Calculated properties

formula & case & theory & remark & average reaction energy from zero to this coverage [eV] \\
\hline
initially bare Cu(110), after adsorbing 5.6 O per nm² & reaction O(g) → O(surface), 0.72 nm² cell & r2SCAN+rVV10 & this method missed its lab check; a rebuilt layer, which a real surface needn't reach & -5.03 \\